Computed values

## Cu₂CdHfSe₂Te₂ (Fmm2)
HSE06 hybrid DFT results
theoretical E_g: 1.56 eV